Compound & Case & Functional & Remark & Schottky barrier for electrons Φ$_{Bn}$ (P away from the contact) [eV] & Electron Schottky barrier height with polarization pointing toward the interface [eV] & φ$_{Bp}$ at the interface where P points from the electrode into the film [eV] & Schottky barrier for holes Φ$_{Bp}$ (P toward the contact) [eV] \\
\hline
tetragonal P4mm KNbO$_{3}$(001) ferroelectric capacitor with Rh(001) electrodes under short-circuit boundary conditions & 17 cation planes thick, ending in KO, fcc Rh strained to fit the film, abrupt single-domain model & TASK on r²SCAN+rVV10 geometries & the same calculation in HSE06 missed its lab check; a band edge is near the Fermi level in r2SCAN+rVV10, so carriers may spill into the film & 1.03 & 0.32 & 1.41 & 2.12 \\
short-circuited MoN(0001)/ZrO$_{2}$(111)/MoN(0001) capacitor with a polar Pca2_1 film and N-terminated electrodes & thickness 6 cation planes, NiAs-structured MoN strained in plane to the ferroelectric, atomically sharp interfaces, monodomain, polarization with respect to the cubic fluorite phase & TASK on r²SCAN+rVV10 geometries & the same calculation in HSE06 missed its lab check; an electrode reconstructed; the film became distorted at an interface & 3.44 & 3.10 & 1.68 & 2.02 \\